First-principles data

* α-Al2O3 (space group R-3c), Si on Al's site next to interstitial O, in its lowest form at each charge: DFT-r2SCAN (remark: not checked against measurements) trap level E$_t$ − E$_v$ (1-/3-) 6.58 eV, pressure coefficient of the energy separation from the VBM up to the (-1/-3) level 43 meV/GPa, rate of change with pressure of E$_C$ − E$_T$ for the (-1/-3) level 7 meV/GPa
* zinc-blende GaAs (space group F-43m), Ti on Ga's site, in its lowest form at each charge: DFT-r2SCAN (remark: one charge would lose its carrier to a band) trap level E$_t$ − E$_v$ (0/1-) 0.99 eV, pressure coefficient of the energy separation from the VBM up to the (0/-1) level 8 meV/GPa, rate of change with pressure of E$_C$ − E$_T$ for the (0/-1) level 103 meV/GPa [lab value: GaAs (F-43m): defect level above the valence band = 1.29 eV (for Ti, acceptor (-/0), substitutional on cation site)]
* interstitial Cu atom in OSG (SiCOH) with two methyl groups per three Si atoms, mean of per-cell minimum-energy sites: PBEsol on r2SCAN geometries (remark: not checked against measurements; the glass is a bond-switching model; inside a band) trap level E$_t$ − E$_v$ (2+/1+) -0.40 eV
* Te interstitial inside the layer of free-standing monolayer 2H-WTe$_2$: r2SCAN+rVV10 + spin-orbit coupling (remark: such values missed their lab check) trap level E$_t$ − E$_v$ (2+/1+) -0.50 eV, trap depth E$_c$ − E$_t$ (2+/1+) 1.36 eV, ε(+2/+1) − E$_{vac}$ -5.09 eV
* rock salt MgO, hydrogen at an interstitial site, lowest-energy structure taken separately for each charge: DFT-r2SCAN (remark: not checked against measurements) trap level E$_t$ − E$_v$ (1+/1-) 4.02 eV, pressure coefficient of the energy separation from the VBM up to the (+1/-1) level 19 meV/GPa, rate of change with pressure of E$_C$ − E$_T$ for the (+1/-1) level 42 meV/GPa
* wurtzite AlN, substitutional palladium on the aluminum site, lowest-energy structure taken separately for each charge: DFT-HSE06 (remark: not checked against measurements) trap level E$_t$ − E$_v$ (0/1-) 2.52 eV, pressure coefficient of the energy separation from the VBM up to the (0/-1) level 9 meV/GPa, rate of change with pressure of E$_C$ − E$_T$ for the (0/-1) level 35 meV/GPa
* zinc blende AlAs, arsenic vacancy defect, lowest-energy structure taken separately for each charge: DFT-HSE06 (remark: not checked against measurements) trap level E$_t$ − E$_v$ (1+/1-) 1.28 eV, pressure coefficient of the energy separation from the VBM up to the (+1/-1) level -43 meV/GPa, rate of change with pressure of E$_C$ − E$_T$ for the (+1/-1) level 21 meV/GPa
* Bi-site In in free-standing BiOCl single layer: r2SCAN+rVV10 (remark: such values missed their lab check) trap level E$_t$ − E$_v$ (0/2-) 2.97 eV, trap depth E$_c$ − E$_t$ (0/2-) 0.23 eV, ε(0/-2) − E$_{vac}$ -4.74 eV
* V_W–Vac_S defect complex in free-standing monolayer 2H-WS$_2$: dielectric-dependent range-separated hybrid r2SCAN (remark: such values missed their lab check) trap level E$_t$ − E$_v$ (1-/2-) 3.01 eV, trap depth E$_c$ − E$_t$ (1-/2-) -0.09 eV, ε(-1/-2) − E$_{vac}$ -3.42 eV
* interstitial oxygen in amorphous indium gallium zinc oxide (In:Ga:Zn = 4:1:1), at a site where it rests at charge 0 as a peroxide ion, with O bonded to Ga at 1.94 Å, Zn at 2.11 Å, In at 2.47 Å, and O bonded to In at 2.25 Å, In at 2.29 Å: DFT-HSE06 (remark: a learned potential made the glass; not checked against measurements, and a related check on crystals missed; one site in one model) trap level E$_t$ − E$_v$ (0/2-) 1.53 eV
* diamond cubic Si, substitutional bromine: r2SCAN with HSE06 band edges trap level E$_t$ − E$_v$ (1+/0) 0.91 eV, trap depth E$_c$ − E$_t$ (1+/0) 0.23 eV
* Zn on Mo's site in free-standing monolayer 2H-MoS2: DFT-HSE06 (remark: such values missed their lab check) trap level E$_t$ − E$_v$ (1-/2-) 2.34 eV, trap depth E$_c$ − E$_t$ (1-/2-) -0.12 eV, ε(-1/-2) − E$_{vac}$ -4.04 eV
* ordered Ga$_{0.125}$Al$_{0.875}$N (space group #8), substitutional tin on the aluminum site, chemically ordered alloy, 4b site, 4 N neighbors, mean bond length 1.89 Å: DD-RSH-CAM (remark: this method missed its lab check) trap level E$_t$ − E$_v$ (1+/1-) 5.04 eV, trap depth E$_c$ − E$_t$ (1+/1-) 0.94 eV
* ordered GeSe$_{0.75}$S$_{0.25}$ (space group #2), carbon at an interstitial site, ordered alloy: DFT-HSE06 (remark: a lower state may be missing; a charge may not be stable; this method missed its lab check) trap level E$_t$ − E$_v$ (2+/0) 0.28 eV, trap depth E$_c$ − E$_t$ (2+/0) 1.19 eV
* ferroelectric LiNbO3 (space group R3c), C on Nb's site: DFT-HSE06 (remark: the host's gap is unsure; not checked against measurements) trap level E$_t$ − E$_v$ (3+/1-) 1.65 eV, trap depth E$_c$ − E$_t$ (3+/1-) 3.58 eV
* α-quartz SiO$_2$ (space group #154), substitutional zirconium on the silicon site: r2SCAN with HSE06 band edges + a polaron self-interaction correction (remark: less sure for a partly filled d or f shell; the host's gap may be too narrow) trap level E$_t$ − E$_v$ (1+/0) 0.99 eV, trap depth E$_c$ − E$_t$ (1+/0) 6.80 eV
* zinc blende InSb (space group #216), hydrogen at an interstitial site: HSE06 + a hydrogenic model with r2SCAN's band mass (remark: an unsure finite-size correction; spin-orbit coupling matters here, and is left out; this method missed its lab check) trap level E$_t$ − E$_v$ (1+/0) 0.36 eV, trap depth E$_c$ − E$_t$ (1+/0) 0.00 eV
* InGaZnO$_4$ (space group #10), pair made of substitutional silicon on the gallium site and an oxygen vacancy defect, cation-ordered model, O sublattice site surrounded by 2 Ga + 2 Zn at 1.99 Å on average, spin moment 1 μB at charge +2 and 0 μB at charge +1, higher-energy local minimum at charge +2: DFT-HSE06 (remark: one charge is never the lowest (negative U); the pair isn't bound at some charges) trap level E$_t$ − E$_v$ (2+/1+) 1.66 eV, trap depth E$_c$ − E$_t$ (2+/1+) 1.36 eV
* extra Zn atom in organosilicate glass (SiCOH) with CH$_2$ as a quarter of its bridges, mean of per-cell minimum-energy sites: PBEsol on r2SCAN geometries (remark: not checked against measurements; the glass is a bond-switching model) trap level E$_t$ − E$_v$ (2+/0) 1.19 eV
* 4H-SiC (space group P63mc), interstitial Cl: DFT-HSE06 (remark: a lower state may be missing; a charge may not be stable; the host's gap may be too narrow; this method missed its lab check) trap level E$_t$ − E$_v$ (1+/0) 2.81 eV, trap depth E$_c$ − E$_t$ (1+/0) 0.33 eV, trap level E$_t$ − E$_v$ (0/1-) 2.91 eV, trap depth E$_c$ − E$_t$ (0/1-) 0.23 eV
* rutile SnO$_2$ (space group #136), substitutional tungsten on the tin site, lowest-energy structure taken separately for each charge: DD-r2SCAN (remark: not checked against measurements) trap level E$_t$ − E$_v$ (2+/1+) 2.49 eV, pressure coefficient of the energy separation from the VBM up to the (+2/+1) level 1 meV/GPa, rate of change with pressure of E$_C$ − E$_T$ for the (+2/+1) level 52 meV/GPa
* wurtzite GaN, nitrogen self-interstitial, spin magnetic moments of 1 and 2 μB in charge states +2 and +1, respectively: DFT-HSE06 trap level E$_t$ − E$_v$ (2+/1+) 0.34 eV, trap depth E$_c$ − E$_t$ (2+/1+) 2.87 eV
* alpha-quartz GeO2 (space group P3121), interstitial H: DD-RSH-CAM (remark: the host's gap may be too wide; not checked against measurements) trap level E$_t$ − E$_v$ (1+/1-) 6.95 eV, trap depth E$_c$ − E$_t$ (1+/1-) 1.71 eV
* N_O defect in amorphous In$_2$O$_3$, mean of the values at the individual sites: DFT-r2SCAN (remark: a learned potential made the glass; not checked against measurements, and a related check on crystals missed) trap level E$_t$ − E$_v$ (1+/1-) 0.90 eV
* wurtzite BeO (space group #186), ruthenium at an interstitial site: DFT-HSE06 (remark: a lower state may be missing; less sure for a partly filled d or f shell; a charge may not be stable; the carriers may be the host's own; the host's gap may be too narrow; this method missed its lab check) trap level E$_t$ − E$_v$ (4+/3+) 0.27 eV, trap depth E$_c$ − E$_t$ (4+/3+) 9.30 eV
* BN (space group F-43m), interstitial As: DFT-HSE06 (remark: a lower state may be missing; not converged with the cell's size; the host's gap may be too narrow; the guest may have taken a host atom's site; this method missed its lab check) trap level E$_t$ − E$_v$ (3+/1+) 1.45 eV, trap depth E$_c$ − E$_t$ (3+/1+) 4.34 eV, trap level E$_t$ − E$_v$ (1+/0) 2.77 eV, trap depth E$_c$ − E$_t$ (1+/0) 3.02 eV, trap level E$_t$ − E$_v$ (0/1-) 3.10 eV, trap depth E$_c$ − E$_t$ (0/1-) 2.69 eV
* hexagonal MoTe$_2$, carbon at an interstitial site: DD-RSH-CAM (remark: a lower state may be missing; a charge may not be stable; this method missed its lab check) trap level E$_t$ − E$_v$ (2+/1+) 0.20 eV, trap depth E$_c$ − E$_t$ (2+/1+) 0.94 eV, trap level E$_t$ − E$_v$ (1+/0) 0.28 eV, trap depth E$_c$ − E$_t$ (1+/0) 0.86 eV
* Sn on Se's site in free-standing monolayer SnSe (puckered): DFT-HSE06 (remark: such values missed their lab check) trap level E$_t$ − E$_v$ (0/1-) 1.01 eV, trap depth E$_c$ − E$_t$ (0/1-) 0.59 eV, ε(0/-1) − E$_{vac}$ -3.77 eV, trap level E$_t$ − E$_v$ (1-/2-) 1.31 eV, trap depth E$_c$ − E$_t$ (1-/2-) 0.29 eV, ε(-1/-2) − E$_{vac}$ -3.46 eV
* HfZrO4 (space group P-1), Er on Hf's site, an ordered alloy: DD-RSH-CAM (remark: this method missed its lab check; 4f levels left out) trap level E$_t$ − E$_v$ (1+/1-) 1.54 eV, trap depth E$_c$ − E$_t$ (1+/1-) 4.97 eV
* Co substituting for Pt in free-standing monolayer 1T-PtS$_2$: DFT-HSE06 (remark: such values missed their lab check) trap level E$_t$ − E$_v$ (0/1-) 1.22 eV, trap depth E$_c$ − E$_t$ (0/1-) 1.47 eV, ε(0/-1) − E$_{vac}$ -5.80 eV
* β-Si$_3$N$_4$, substitutional lanthanum on the silicon site: DD-RSH-CAM (remark: less sure for a partly filled d or f shell; the carriers may be the host's own; this method missed its lab check) trap level E$_t$ − E$_v$ (0/1-) 2.64 eV, trap depth E$_c$ − E$_t$ (0/1-) 4.24 eV
* diamond (C), substitutional technetium, lowest-energy structure taken separately for each charge: DFT-HSE06 trap level E$_t$ − E$_v$ (0/1-) 2.98 eV, pressure coefficient of the energy separation from the VBM up to the (0/-1) level 1 meV/GPa, rate of change with pressure of E$_C$ − E$_T$ for the (0/-1) level 5 meV/GPa